Simulation summary

hexagonal Hf1 Nb2 O7 in P63/mmc by DFT-PBE → enthalpy of formation -2.90 eV per atom
cubic Ga3 Ru1 Y1 in Pm-3m by DFT-r2SCAN → enthalpy of formation -0.63 eV per atom
rhombohedral F8 Ge1 Pb1 in R-3 by DFT-r2SCAN → enthalpy of formation -2.27 eV per atom
LaAl(BO3)2 in R-3 by DFT-HSE06 → enthalpy of formation -3.03 eV per atom